{"compound": "Co4NiSi10", "space_group": "I4/mmm", "method": "PET-OMat-S (machine-learned potential)", "bulk modulus [GPa]": 166}
{"compound": "In2Ga3AlP6", "space_group": "Cm", "method": "PET-OMat-S (machine-learned potential)", "bulk modulus [GPa]": 70}
{"compound": "1T-ZrSe2", "space_group": "P-3m1", "method": "rev-vdW-DF2", "bulk modulus [GPa]": 33}
{"compound": "InGaAlAs3", "space_group": "P3m1", "method": "PET-OMat-S (machine-learned potential)", "bulk modulus [GPa]": 56}
{"compound": "Zn2SeTe", "space_group": "P3m1", "method": "PET-OMat-S (machine-learned potential)", "bulk modulus [GPa]": 47}
{"compound": "Sc2In2AlN5", "space_group": "Cm", "method": "PBEsol", "bulk modulus [GPa]": 200}
{"compound": "TaSi5C6", "space_group": "Pm", "method": "MACE-MPA-0 (machine-learned potential)", "bulk modulus [GPa]": 193}
{"compound": "Mg3GaN", "space_group": "Pm-3m", "method": "PBEsol", "bulk modulus [GPa]": 77}